First-principles data

We ran DFT-PBEsol on a film with its surfaces parallel to the (10-10) planes of Ag6CaSr2 (about 7 Å thick ({11-20} on the underlying hexagonal axes)) (remark: doubtful: the k-mesh, or the interpolation on it, may be too coarse) and found that its workfunction is 3.44 eV. We ran r2SCAN+rVV10 on a neutral Ta vacancy (VTa) in rhombohedral TaFeMg2O6 (space group R3, #146) (40-atom cell, from the pure elements) (remark: not the ground state) and found that its formation energy is 13.56 eV. We ran DFT-PBEsol on a (1 0 1) slab of tetragonal Ru3MoSi2 (space group P4/mmm, #123) (11.0 Å film) and found that its average DOS within approximately ±0.2 eV of the Fermi level is 0.623 states/eV per atom. We ran PET-OMat-S (machine-learned potential) on tetragonal Cu2CoZr (space group I4/mmm, #139) and found that its formation energy is -0.18 eV atom⁻¹.